Calculated properties

crystal & system & method & remark & binding energy per unit area between the two layers [J/m^2] \\
\hline
MoSSe & sheet, two layers, turned 180°, S over a hollow & PBE+D3(BJ) & - & 0.482 \\
C & 2D slab, two layers, parallel, C over a hollow & rev-vdW-DF2 & - & 0.332 \\
SbBiSeTe$_2$ & 2D slab, two layers, parallel, Te over Te & PBE+D3(BJ) & - & 0.242 \\
MoS$_2$ & 2D slab, two layers, parallel, S over Mo & PET-MAD-S 1.6+D3(BJ) (machine-learned potential) & - & 0.443 \\
SbGaSe$_2$Te & 2D slab, two layers, turned 180°, Se over Sb & PBE+D3(BJ) & - & 0.440 \\
Bi2Te2S & sheet, two layers, turned 180°, Te over Te & r2SCAN+D3(BJ) & - & 0.183 \\
SbGaSe2S & sheet, two layers, parallel, Se over Se & r2SCAN+rVV10 & doubtful: it includes the strain energy of another functional's geometry & 0.267 \\
BiSbSe$_3$ & 2D slab, two layers, turned 180°, Se over Sb & PBE+D3(BJ) & - & 0.382 \\
TiSe$_2$ & 2D slab, two layers, parallel, Se over Ti & PBE+D3(BJ) & - & 0.488 \\
InSe & sheet, two layers, parallel, Se over In & r2SCAN+rVV10 & - & 0.235 \\
GaS & sheet, two layers, parallel, S over S & rev-vdW-DF2 & - & 0.165 \\
GeBi$_2$SeTe$_3$ & 2D slab, two layers, turned 180°, Se over a deeper Te & PET-MAD-S 1.6 (machine-learned potential) & doubtful: it includes the strain energy of another functional's geometry & 0.118 \\
InGaSeTe & sheet, two layers, parallel, Se over a hollow & SevenNet-0+D3(BJ) (machine-learned potential) & - & 0.357 \\
Bi2SeTe2 & sheet, two layers, turned 180°, Te over Se & PET-OMAD-S+D3(BJ) (machine-learned potential) & - & 0.644 \\
Ga$_2$SeS & 2D slab, two layers, turned 180°, S over Se & PET-OMat-S+D3(BJ) (machine-learned potential) & - & 0.186 \\
InGaSe2 & sheet, two layers, turned 180°, Se over a hollow & PBE+D3(BJ) & - & 0.306 \\